Formula, System, Theory, Remark, Result
diamond cubic silicon, "lattice vacancy (Va_Si), spin magnetic moments of 0 and 1 μB in charge states 0 and -1, respectively", HSE06 + one-dimensional multiphonon theory, "the spin is unsure; from an extrapolated curve; such values missed their lab check badly, and real capture can be far faster", "direct NMP electron capture cross section, 300 K, charge state 0 1.1e-15 cm²; direct NMP electron capture cross section, 150 K, charge state 0 1e-15 cm²; direct NMP electron capture cross section, 450 K, charge state 0 1e-15 cm²; electron trapping coefficient at 300 K via direct multiphonon emission, trap charge state 0 prior to capture 2.4e-08 cm³/s; E_a of the electron capture cross section around 300 K, defect initially in charge state 0 0.00 eV"
a-InGaZnO (In:Ga:Zn = 10:1:1), "O atom (bonded to 3 In; 3.83 Å from the defect) at interstitial H (charge +1; as a hydroxyl; nearest metals In at 2.6 Å, In at 2.7 Å, In at 2.7 Å, Ga at 2.9 Å and In at 3.0 Å)", HSE06 on r2SCAN geometries, such values missed their lab check; a learned potential made the glass, NQCC C_Q for ¹⁷O 2.42 MHz
Hf in place of one Ni atom 0.3 Å below the Ni/Si-terminated NiSi(111) surface, "axes b < a < c, Hf relaxes off the site", r2SCAN+rVV10 on rescaled rev-vdW-DF2 geometries, the same calculation in rev-vdW-DF2 missed its lab check on pure metals, E_f(Hf_Ni) vs. solid Hf and FM bulk Ni 0.29 eV
a free-standing (111) film of 5 cation layers cut from cubic (Fm-3m) ZrO2, with 2 H2O taken up on each face per 45 Å² cell, r2SCAN+rVV10, "not checked against measurements; the film left that phase as it relaxed, and what it became depends on the search; sensitive to the arrangement of H", average bond length of OH bonded to 3 cations on the surface with the higher vacuum level 2.34 angstrom; average partial charge (Bader) on OH attached to 3 cations on the face where the vacuum level is higher -0.70 e